Computed values

compound  space group  case  theory  remark  DOS near EF (about ±0.2 eV) [states/eV per atom]
alpha-SnO  P4/nmm  -  DFT (LDA)  -  0.051
GaInAsSb  R3m, No. 160  -  DFT (PBE)  -  0.115
NbWS2Se2  Cm, No. 8  2D slab, N = 3 layers  r2SCAN+D3(BJ)  -  0.462
RuIr(11-20) surface  R-3m, No. 166  film 5.4 angstroms in thickness  DFT (PBE)  -  1.275
TaWS4  Cm, No. 8  2D slab, N = 2 layers  DFT (LDA)  -  0.415
NiS  -  (001) film, about 14 Å thick, with Te for the outermost S  DFT (PBEsol)  -  0.703
FeNiB2(1 0 0) surface  Pmn21, No. 31  film 9.2 angstroms in thickness  DFT (PBEsol)  doubtful  0.428
rock-salt yttrium antimonide(0 0 1) surface  Fm-3m, No. 225  film 9.2 angstroms in thickness  DFT (PBEsol)  -  0.137